Computed values

Compound, Symmetry, Theory, Result
C₇H₄OClF, P2₁/c, G0W0 with the Bethe-Salpeter equation (from r²SCAN), calculated G0W0+BSE optical gap 3.73 eV; G0W0-BSE energy of the first direct exciton 3.77 eV; calculated exciton binding energy included in the optical gap 2.21 eV; S_1 exciton binding energy on the G₀W₀ band structure 2.21 eV
CaAl₂O₄ (calcium aluminum oxide), P2₁/m, HSE, calculated direct band gap 6.45 eV